Within SevenNet-0 (machine-learned potential), MoPd₃ [Pmmn] is found to have a lowest optical phonon at the zone centre (negative if imaginary) of 76.21 cm⁻¹.
Within PBEsol, Sn3Ge5 [P-4m2] (-0.75% biaxial strain in the (110) plane) is found to have a lowest optical phonon at the zone centre (negative if imaginary) of 45.25 cm⁻¹.
Within SevenNet-l3i5 (machine-learned potential), Hf₃Rh₂Cu [P4/mmm] (remark: doubtful: it relaxed to a cell whose proportions differ from the given one's by over 8%) is found to have a lowest optical phonon at the zone centre (negative if imaginary) of 42.22 cm⁻¹.
1T-TaSe₂ (uniaxial strain ∥ [11-20]: -1.6%) was studied in BEEF-vdW, where its lowest optical phonon at the zone centre (negative if imaginary) equals 140.3 cm⁻¹.
Al₆P₅As [P-4m2] was studied in GFN1-xTB (tight binding), where its lowest optical phonon at the zone centre (negative if imaginary) equals 65.40 cm⁻¹.
CsRbH₄N₂ [Pm] (+3% biaxial strain parallel to (001)) was studied in PBEsol, where its lowest optical phonon at the zone centre (negative if imaginary) equals 38.86 cm⁻¹, its mean electronic relative permittivity equals 2.885 and its long-wavelength refractive index (mean over directions) equals 1.698.
Within r²SCAN, MgAs2O6 [P-31m] (-2.4% uniaxial strain along [11-20]) is found to have a lowest optical phonon at the zone centre (negative if imaginary) of 196.3 cm⁻¹.
Mg3Zn2HgS6 [P3m1] was studied in PET-OMat-S (machine-learned potential), where its lowest optical phonon at the zone centre (negative if imaginary) equals 27.17 cm⁻¹.
Ru₄GeSi [P4/mmm] was studied in HSE06, where its lowest optical phonon at the zone centre (negative if imaginary) equals 102.9 cm⁻¹.
Within PET-OMat-S (machine-learned potential), CsYSTe [R3m] is found to have a lowest optical phonon at the zone centre (negative if imaginary) of 51.48 cm⁻¹.
IrCu [P4mm] was studied in PBEsol, where its lowest optical phonon at the zone centre (negative if imaginary) equals 65.28 cm⁻¹, its resistivity from phonons at 300 K (in the basal plane) equals 14.66 μΩ cm, its resistivity from phonons at 300 K (along c) equals 23.86 μΩ cm, its electron-phonon coupling constant λ equals 0.325 and its electrons' mean free path at 300 K equals 6.022 nm.
Ga₂In₂N₃As [Cm] was studied in PET-OMat-S (machine-learned potential), where its lowest optical phonon at the zone centre (negative if imaginary) equals 47.75 cm⁻¹.